GaSb | GW (G₀W₀@HSE06) | theoretical band gap 0.95 eV [experiment: band gap = 0.67 eV (direct)]
Sc2GeSe (I41/amd) | hybrid DFT (HSE06) | theoretical band gap 0.00 eV
Y2NiRu3 (R-3m) | DFT (r2SCAN) | theoretical band gap 0.00 eV
Ca9Cu2Zn4O14 (C2/m) | hybrid DFT (HSE06) | theoretical band gap 3.52 eV
YSb3S6 (P21/m) | DFT (r2SCAN) | theoretical band gap 1.19 eV
Cd2Pb2As3P (C2) | hybrid DFT (HSE06) | theoretical band gap 0.00 eV
Ba3MoN4 (Pbca) | hybrid DFT (HSE06) | theoretical band gap 2.80 eV
Cu2MgSiTe3S (Cm) | DD-r²SCANH with spin-orbit coupling | theoretical band gap 1.74 eV
CaVSiO5 (P21/c) | hybrid DFT (HSE06) | theoretical band gap 2.89 eV
Mg3V2O8 (Cmce) | r²SCAN+rVV10 | theoretical band gap 3.73 eV [experiment: optical gap = 3.85 eV (fundamental absorption boundary, optical absorption)]
Ba2TeF2 (I4/mmm) | hybrid DFT (HSE06) | theoretical band gap 3.17 eV
monoclinic MgWO4 | hybrid DFT (HSE06) | theoretical band gap 4.87 eV [experiment: band gap = 4.06 eV (wolframite, direct, optical absorption)]